DFT results

* V4MoMn5 in P4/mmm, (110) surface, 6.0 Å film: DFT-PBEsol (remark: doubtful) γ_surf 3.3 J m⁻²
* MgYAu2 in P63/mmc, lithium at the magnesium position, substitution level 1/8: DFT (LDA) (remark: doubtful: it includes the strain energy of another functional's geometry) substitution energy E_sub 0.3 eV